First-principles data

monoclinic palladium disulfide in C2/c, temperature: 600, bands: hse06, doping: 19 by r2SCAN's bands fitted to HSE06's (with spin-orbit coupling) -> Eg used (HSE06+SOC, < 0 for band overlap) 1.09 eV
orthorhombic Zn2AuAlTe4 in Pmn21 by r2SCAN+rVV10 -> net magnetic moment μ 0.0 μB/atom
Bi2O3 in Pbca by DD-RSH-CAM with spin-orbit coupling -> calculated band gap Eg 3.7 eV; vs experimental value: Bi2O3 (α, monoclinic, P21/c): band gap = 2.85 eV
orthorhombic CuPS in Pnma by r2SCAN meta-GGA -> shear modulus μ 44 GPa, modulus of elasticity 112 GPa
tetragonal KZn2Sb2 in I4/mmm, spin-orbit: if heavy by the Boltzmann equation for a metal (r2SCAN, scaled by Ziman's formula, with PBEsol's spin-orbit correction) -> phonon contribution to the resistivity at 77 K from Ziman's formula with the r2SCAN functional and any spin-orbit coupling (SOC) correction 7.98 uOhm cm
hexagonal GaAlSi4As2 in P63mc by r2SCAN+rVV10 -> E_form -0.2 eV/atom
hexagonal SrSe2 in P63/mmc by optB86b-vdW -> volume 35 Å³ per atom
monoclinic Zr6TeS17 in Pm, carriers: holes by HSE06 with spin-orbit coupling where it matters, at 300 K -> density of states effective mass of holes calculated with the HSE06 hybrid functional 1.34 m₀